Computed values

Within PBEsol, Au4Se4IBr3 in P1 is found to have a Debye temperature derived from elastic moduli of 123.3 K. YZn2Al in R-3m was studied in PBEsol, where its Debye temperature derived from elastic moduli equals 342.4 K. BeCdGeS4 in No. 82 was studied in PBEsol, where its Debye temperature derived from elastic moduli equals 320.4 K. InGaAlN3 in Cm was studied in PET-OMAD-S (machine-learned potential), where its Debye temperature derived from elastic moduli equals 542.4 K. CsInSe2 in No. 119 was studied in SG4, where its Debye temperature derived from elastic moduli equals 180.4 K. CsHg2InSe4 in No. 23 was studied in PBEsol, where its Debye temperature derived from elastic moduli equals 120.6 K. Within PBEsol, K3CdH5 in No. 140 is found to have a Debye temperature derived from elastic moduli of 281.1 K. ordered Al0.5Ga0.5NbO4 in No. 8 was studied in PBEsol, where its Debye temperature derived from elastic moduli equals 562.1 K. Within PBEsol, ordered Ba0.8Ca0.2O in No. 87 is found to have a Debye temperature derived from elastic moduli of 322.9 K. Within PBEsol, YPb2BiO6 in No. 12 is found to have a Debye temperature derived from elastic moduli of 323.8 K. Within PBEsol, Na6H4IBr in C2/m is found to have a Debye temperature derived from elastic moduli of 253.3 K. CsBe4P3 in No. 123 was studied in PBEsol, where its Debye temperature derived from elastic moduli equals 473.0 K. Within PBEsol, ordered Mg1.5Cd0.5OS in No. 5 is found to have a Debye temperature derived from elastic moduli of 344.6 K. Ti2MoAlN2 in Imm2 was studied in HSE06, where its Debye temperature derived from elastic moduli equals 565.7 K. BaIn2 in No. 191 was studied in HSE06, where its Debye temperature derived from elastic moduli equals 194.3 K. Within PBEsol, MgBeZn2S4 in No. 160 is found to have a Debye temperature derived from elastic moduli of 385.8 K. chalcopyrite zinc silicon nitride was studied in PBEsol, where its Debye temperature derived from elastic moduli equals 752.9 K. Ga6PSb5 in No. 25 was studied in PBEsol, where its Debye temperature derived from elastic moduli equals 268.4 K. FeNiAs in No. 189 was studied in PBEsol (remark: not the ground state), where its Debye temperature derived from elastic moduli equals 395.7 K. Within PBEsol, Mo3Rh2Cu3 in No. 38 is found to have a Debye temperature derived from elastic moduli of 303.8 K. SrCdOTe in No. 36 was studied in MACE-MPA-0+D3(BJ) (machine-learned potential), where its Debye temperature derived from elastic moduli equals 223.6 K. Within HSE06, KSnAs in P3m1 is found to have a Debye temperature derived from elastic moduli of 208.8 K. B6N5P in Pmm2 was studied in SevenNet-0 (machine-learned potential), where its Debye temperature derived from elastic moduli equals 1229 K. La2OCl in No. 166 was studied in HSE06, where its Debye temperature derived from elastic moduli equals 312.0 K.